crystal; symmetry; method; result
BiCaO3; R3, #146; r2SCAN + SOC; "SOC-induced valence-band spin splitting 0.00 meV; conduction-electron spin splitting 9 meV; conduction-band spin-splitting constant α 0.09 eV Å"
Cs3LiF4; C2/m; r2SCAN + SOC; "SOC-induced valence-band spin splitting 0.00 meV; k-linear spin-splitting coefficient of the valence band 0.00 eV Å; conduction-electron spin splitting 0.00 meV; conduction-band spin-splitting constant α 0.00 eV Å"
Rb2C3O3N3H; Cmcm, #63; r2SCAN + SOC; "SOC-induced valence-band spin splitting 0.00 meV; k-linear spin-splitting coefficient of the valence band 0.00 eV Å; conduction-electron spin splitting 0.00 meV; conduction-band spin-splitting constant α 0.00 eV Å"
C9H16O4; C2/c; r2SCAN + SOC; "SOC-induced valence-band spin splitting 0.00 meV; k-linear spin-splitting coefficient of the valence band 0.00 eV Å; conduction-electron spin splitting 0.00 meV; conduction-band spin-splitting constant α 0.00 eV Å"
C16H9NO2S; P-1, #2; r2SCAN + SOC; "SOC-induced valence-band spin splitting 0.00 meV; k-linear spin-splitting coefficient of the valence band 0.00 eV Å; conduction-electron spin splitting 0.00 meV; conduction-band spin-splitting constant α 0.00 eV Å"
Cl4Tl; C2/m, #12; r2SCAN + SOC; "SOC-induced valence-band spin splitting 0.00 meV; k-linear spin-splitting coefficient of the valence band 0.00 eV Å; conduction-electron spin splitting 0.00 meV; conduction-band spin-splitting constant α 0.00 eV Å"
C9H11BrN2O4; P2_1, #4; r2SCAN + SOC; "SOC-induced valence-band spin splitting 15 meV; k-linear spin-splitting coefficient of the valence band 0.09 eV Å; conduction-electron spin splitting 0.00 meV"
I4NaY; P2/m, #10; r2SCAN + SOC; "SOC-induced valence-band spin splitting 0.00 meV; k-linear spin-splitting coefficient of the valence band 0.00 eV Å; conduction-electron spin splitting 0.00 meV; conduction-band spin-splitting constant α 0.00 eV Å"
GeNa8P4; Fd-3m, #227; r2SCAN + SOC; "SOC-induced valence-band spin splitting 0.00 meV; k-linear spin-splitting coefficient of the valence band 0.00 eV Å; conduction-electron spin splitting 0.00 meV; conduction-band spin-splitting constant α 0.00 eV Å"
Bi4S9Y2; P-3c1, #165; r2SCAN + SOC; "SOC-induced valence-band spin splitting 0.00 meV; k-linear spin-splitting coefficient of the valence band 0.00 eV Å; conduction-electron spin splitting 0.00 meV; conduction-band spin-splitting constant α 0.00 eV Å"
K3AuH4; Pmmn; r2SCAN + SOC; "SOC-induced valence-band spin splitting 0.00 meV; k-linear spin-splitting coefficient of the valence band 0.00 eV Å; conduction-electron spin splitting 0.00 meV; conduction-band spin-splitting constant α 0.00 eV Å"
K2O3Zn2; C2/m, #12; r2SCAN + SOC; "SOC-induced valence-band spin splitting 0.00 meV; k-linear spin-splitting coefficient of the valence band 0.00 eV Å; conduction-electron spin splitting 0.00 meV; conduction-band spin-splitting constant α 0.00 eV Å"
Na2CuInF8; P-1; r2SCAN + SOC; "SOC-induced valence-band spin splitting 0.00 meV; k-linear spin-splitting coefficient of the valence band 0.00 eV Å; conduction-electron spin splitting 0.00 meV; conduction-band spin-splitting constant α 0.00 eV Å"
CsTl2PbBr5; Immm; r2SCAN + SOC; "SOC-induced valence-band spin splitting 0.00 meV; k-linear spin-splitting coefficient of the valence band 0.00 eV Å; conduction-electron spin splitting 0.00 meV; conduction-band spin-splitting constant α 0.00 eV Å"
Bi2Li2Na2Sr; R-3m, #166; r2SCAN + SOC; "SOC-induced valence-band spin splitting 0.00 meV; k-linear spin-splitting coefficient of the valence band 0.00 eV Å; conduction-electron spin splitting 0.00 meV; conduction-band spin-splitting constant α 0.00 eV Å"
CH6N6O5; P-1, #2; r2SCAN + SOC; "SOC-induced valence-band spin splitting 0.00 meV; k-linear spin-splitting coefficient of the valence band 0.00 eV Å; conduction-electron spin splitting 0.00 meV; conduction-band spin-splitting constant α 0.00 eV Å"
Ba2BiCa2OSb; I4mm, #107; r2SCAN + SOC; "SOC-induced valence-band spin splitting 0.00 meV; k-linear spin-splitting coefficient of the valence band 0.10 eV Å; conduction-electron spin splitting 0.00 meV; conduction-band spin-splitting constant α 0.09 eV Å"
C7H10N6O8; C2/c, #15; r2SCAN + SOC; "SOC-induced valence-band spin splitting 0.00 meV; k-linear spin-splitting coefficient of the valence band 0.00 eV Å; conduction-electron spin splitting 0.00 meV; conduction-band spin-splitting constant α 0.00 eV Å"
TaNbO5; Cc; r2SCAN + SOC; "SOC-induced valence-band spin splitting 0.00 meV; conduction-electron spin splitting 11 meV; conduction-band spin-splitting constant α 0.12 eV Å"
Cu2I2P8Se3; Pbcm, #57; r2SCAN + SOC; "SOC-induced valence-band spin splitting 0.00 meV; k-linear spin-splitting coefficient of the valence band 0.00 eV Å; conduction-electron spin splitting 0.00 meV; conduction-band spin-splitting constant α 0.00 eV Å"
vacancy-ordered double perovskite Cs2I6Zr; -; r2SCAN + SOC; "SOC-induced valence-band spin splitting 0.00 meV; k-linear spin-splitting coefficient of the valence band 0.00 eV Å; conduction-electron spin splitting 0.00 meV; conduction-band spin-splitting constant α 0.00 eV Å"
BaNb2O3(PO4)2; R-3m; r2SCAN + SOC; "SOC-induced valence-band spin splitting 0.00 meV; k-linear spin-splitting coefficient of the valence band 0.00 eV Å; conduction-electron spin splitting 0.00 meV; conduction-band spin-splitting constant α 0.00 eV Å"
TlAlMo2O8; P-3m1; r2SCAN + SOC; "SOC-induced valence-band spin splitting 0.00 meV; k-linear spin-splitting coefficient of the valence band 0.00 eV Å; conduction-electron spin splitting 0.00 meV; conduction-band spin-splitting constant α 0.00 eV Å"
C7H19Cl2N3OPtS; Cc, #9; r2SCAN + SOC; "SOC-induced valence-band spin splitting 7 meV; conduction-electron spin splitting 9 meV; conduction-band spin-splitting constant α 0.19 eV Å"